{"compound": "Nb2PdO6", "space_group": "C2/m", "method": "HSE", "average distance from the Pd site to its 2 nearest neighbors [angstrom]": 1.974}